DFT results

TbCrTeO<sub>6</sub> in P-31c; r²SCAN+U; largest spin moment within a sphere without 4f moments: 2.43 μB
MnAu<sub>2</sub>Zn<sub>6</sub> in C2/m; r2SCAN; sizes of spin moments (with spin-orbit coupling, Mn): 3.97 μB
TlAgScBr<sub>6</sub> in C2; r²SCAN+rVV10; distance to the next valence band of its spin: 0.08 eV
Ca2YIn in P4mm; r2SCAN; mean Bader charge (Ca): 1.09 e; mean Bader charge (Y): -0.05 e; mean Bader charge (In): -2.13 e